Simulation summary

MoTcB4 in Pmmn, (012) surface by r2SCAN -> vacuum work function 4.66 eV